Simulation summary

Within HSE06 hybrid DFT, the (110) surface of Nb2Ru3Al in P4/mmm (8.8 Å film) (remark: doubtful: it includes the strain energy of another functional's geometry) is found to have an E_surf of 2.2 J m-2.
C incorporated on the O sublattice (6-fold site) in strontium copper oxide SrCu2O3 in Cmmm, orthorhombic (5.56% C) was studied in r2SCAN meta-GGA, where its unit cell dimension a equals 3.961 Å, its b equals 11.37 Å, its unit cell dimension c equals 3.579 Å, its average nearest-neighbor distance at the 2-coordinate dopant site equals 1.804 Å and its change in average atomic volume equals 1.832 %.
Within BEEF-vdW, the (100) surface plane of Fe2Pd3Ni intermetallic in C2/m, monoclinic (3.9 Å film) is found to have a mean density of states in a window of roughly ±0.2 eV centred on EF of 1.121 states/eV per atom, a spin polarization near the Fermi level of -71.21 % and a largest local spin magnetic moment μ_spin of 3.234 μ_B.
The (10-10) surface plane of rhodium germanide RhGe4 in P3121, trigonal (8.9 Å film) was studied in HSE06 hybrid DFT, where its mean density of states in a window of roughly ±0.2 eV centred on EF equals 0.235 states/eV per atom.